| formula | symmetry | case | method | phonon-limited resistivity at 77 K from the Ziman formula (r2SCAN, including any spin-orbit correction) [μΩ·cm] |
|---|---|---|---|---|
| Sc3Te2S2 | #166 | spin-orbit: if heavy | the Boltzmann equation for a metal (r2SCAN, scaled by Ziman's formula, with PBEsol's spin-orbit correction) | 12.44 |
| Bi3Te4 | #166 | - | the Boltzmann equation for a metal (r2SCAN, scaled by Ziman's formula, with PBEsol's spin-orbit correction) | 46.24 |
| LiSn2Te3 | #164 | spin-orbit: if heavy | the Boltzmann equation for a metal (r2SCAN, scaled by Ziman's formula, with PBEsol's spin-orbit correction) | 22.25 |
| Zr2TaC | #166 | - | the Boltzmann equation for a metal (r2SCAN, scaled by Ziman's formula, with PBEsol's spin-orbit correction) | 11.52 |
| TaNi5Zn2 | I4/mmm | - | the Boltzmann equation for a metal (r2SCAN, scaled by Ziman's formula, with PBEsol's spin-orbit correction) | 3.03 |
| Zr6PtSb2 | #189 | - | the Boltzmann equation for a metal (r2SCAN, scaled by Ziman's formula, with PBEsol's spin-orbit correction) | 8.30 |
| Ta4NiGa | #124 | - | the Boltzmann equation for a metal (r2SCAN, scaled by Ziman's formula, with PBEsol's spin-orbit correction) | 12.86 |
| Mg2IrCu3 | R-3m | - | the Boltzmann equation for a metal (r2SCAN, scaled by Ziman's formula, with PBEsol's spin-orbit correction) | 2.64 |
| Rh6Sn3B2Bi2 | #189 | - | the Boltzmann equation for a metal (r2SCAN, scaled by Ziman's formula, with PBEsol's spin-orbit correction) | 10.27 |
| ZrAuGa | P-6m2 | - | the Boltzmann equation for a metal (r2SCAN, scaled by Ziman's formula, with PBEsol's spin-orbit correction) | 10.70 |
| Sc3Te2Se2 | #12 | - | the Boltzmann equation for a metal (r2SCAN, scaled by Ziman's formula, with PBEsol's spin-orbit correction) | 6.02 |
| Ba3Pd4Sb4 | C2/m | - | the Boltzmann equation for a metal (r2SCAN, scaled by Ziman's formula, with PBEsol's spin-orbit correction) | 14.50 |
| Ni5SnAs2 | #71 | - | the Boltzmann equation for a metal (r2SCAN, scaled by Ziman's formula, with PBEsol's spin-orbit correction) | 5.05 |
| Hf2ReAg | #123 | - | the Boltzmann equation for a metal (r2SCAN, scaled by Ziman's formula, with PBEsol's spin-orbit correction) | 6.11 |
| KAgSn3 | I4mm | - | the Boltzmann equation for a metal (r2SCAN, scaled by Ziman's formula, with PBEsol's spin-orbit correction) | 7.59 |
| Ti2PbSi3 | Pmmn | - | the Boltzmann equation for a metal (r2SCAN, scaled by Ziman's formula, with PBEsol's spin-orbit correction) | 8.93 |
| ZrW7 | #123 | spin-orbit: if heavy | the Boltzmann equation for a metal (r2SCAN, scaled by Ziman's formula, with PBEsol's spin-orbit correction) | 1.00 |
| NaAuGe | #44 | - | the Boltzmann equation for a metal (r2SCAN, scaled by Ziman's formula, with PBEsol's spin-orbit correction) | 3.89 |
| Hf2SnP | #194 | - | the Boltzmann equation for a metal (r2SCAN, scaled by Ziman's formula, with PBEsol's spin-orbit correction) | 13.04 |
| Sc2HgN | Cmcm | - | the Boltzmann equation for a metal (r2SCAN, scaled by Ziman's formula, with PBEsol's spin-orbit correction) | 4.76 |
| Hf2ZrSb | P42/mmc | spin-orbit: if heavy | the Boltzmann equation for a metal (r2SCAN, scaled by Ziman's formula, with PBEsol's spin-orbit correction) | 18.62 |
| Ta2ReB2 | #127 | - | the Boltzmann equation for a metal (r2SCAN, scaled by Ziman's formula, with PBEsol's spin-orbit correction) | 3.16 |
| K2Pd2Sn | #164 | - | the Boltzmann equation for a metal (r2SCAN, scaled by Ziman's formula, with PBEsol's spin-orbit correction) | 6.94 |
| MgNi2Sn2 | #59 | - | the Boltzmann equation for a metal (r2SCAN, scaled by Ziman's formula, with PBEsol's spin-orbit correction) | 2.09 |
| CuAu2SbTe4 | #121 | - | the Boltzmann equation for a metal (r2SCAN, scaled by Ziman's formula, with PBEsol's spin-orbit correction) | 30.79 |
| HfRe | Pm-3m | - | the Boltzmann equation for a metal (r2SCAN, scaled by Ziman's formula, with PBEsol's spin-orbit correction) | 1.08 |
| CaHf3N4 | #194 | - | the Boltzmann equation for a metal (r2SCAN, scaled by Ziman's formula, with PBEsol's spin-orbit correction) | 4.65 |
| YPt7Si2 | #139 | - | the Boltzmann equation for a metal (r2SCAN, scaled by Ziman's formula, with PBEsol's spin-orbit correction) | 2.10 |
| Hf6C | R-3 | spin-orbit: if heavy | the Boltzmann equation for a metal (r2SCAN, scaled by Ziman's formula, with PBEsol's spin-orbit correction) | 22.44 |
| IrAuIn4 | P4/mmm | - | the Boltzmann equation for a metal (r2SCAN, scaled by Ziman's formula, with PBEsol's spin-orbit correction) | 2.48 |
| La2IrCu3 | R-3m | spin-orbit: if heavy | the Boltzmann equation for a metal (r2SCAN, scaled by Ziman's formula, with PBEsol's spin-orbit correction) | 26.18 |
| HfAl4C4 | #164 | - | the Boltzmann equation for a metal (r2SCAN, scaled by Ziman's formula, with PBEsol's spin-orbit correction) | 10.28 |